First-principles data

Formula & Space group & Case & Functional & Remark & Result \\
\hline
orthorhombic Mg3 Mo1 P4 & Pmn2_1 & +0.5% strain applied along the [100] axis & LAK & - & theoretical minimum direct band gap 1.324 eV \\
rhombohedral Mg1 Se2 Zn1 & R3m & -2.4% equibiaxial strain in (0001) & RS-DDH & - & theoretical minimum direct band gap 2.955 eV \\
orthorhombic Ga2 Ru1 & Fddd & pressure: 1.5 GPa & v2-sregTM & - & theoretical minimum direct band gap 1.073 eV \\
trigonal As3 Ga2 In2 P1 & P3m1 & +3.6% strain along the [0001] axis, no transverse cell relaxation & CAM-B3LYP & - & theoretical minimum direct band gap 2.382 eV; E_strained − E_unstrained 15.27 meV per atom; uniaxial stress (tension positive) 5.425 GPa \\
rhombohedral La1 Lu1 N2 & R-3m & - & WC & doubtful: the gap is so narrow that the bands may be crossed or inverted & theoretical minimum direct band gap 0.204 eV \\
Cs4TlCl5 & I4 & - & N12-SX & - & theoretical minimum direct band gap 5.281 eV \\
trigonal C4 Ge1 Hf1 Ti2 & P3m1 & same cell size and shape as HfTi2SiC4 & HISS+SOC & - & theoretical minimum direct band gap 1.830 eV \\
trigonal Al3 As6 Ga1 In2 & P31m & - & LDA & - & theoretical minimum direct band gap 0.573 eV \\